Crystal & System & Theory & Remark & Lower bound on log10(r$_{uptake}$ on Mo(110) / r$_{uptake}$ on SiO$_{2}$) at 150 °C & Lower bound on log10(r$_{uptake}$ on Mo(110) / r$_{uptake}$ on SiO$_{2}$) at 250 °C & Lower bound on log10(r$_{uptake}$ on Mo(110) / r$_{uptake}$ on SiO$_{2}$) at 350 °C & Upper bound of log_10(r_Mo(110)/r_SiO$_{2}$), r = uptake rate, at 150 °C & Upper bound of log_10(r_Mo(110)/r_SiO$_{2}$), r = uptake rate, at 250 °C & Upper bound of log_10(r_Mo(110)/r_SiO$_{2}$), r = uptake rate, at 350 °C \\
\hline
pristine Mo(110) compared to a-SiO$_{2}$ with a surface OH density of 4.1 per nm² & initial uptake of Mo(C6H6)2 after the inhibitor acetylacetone (enol) (100 Pa; a layer with a one-molecule gap in each cell wherever it stays), 10 Pa precursor partial pressure & transition-state theory on rev-vdW-DF2//r2SCAN+rVV10 (no better than guessing on published processes) & this method missed its lab check on sticking probabilities; first steps on ideal surfaces, not a film's selectivity; one patch of a glass that a learned potential made; the limits are for a further step that takes 1 s or no time; the slab has a lower form; this approach missed its lab check on selectivity; uptake on Mo(110) is rough; uptake on SiO2 may be too low & -19.2 & -15.6 & -13.1 & -15.8 & -10.2 & -6.4 \\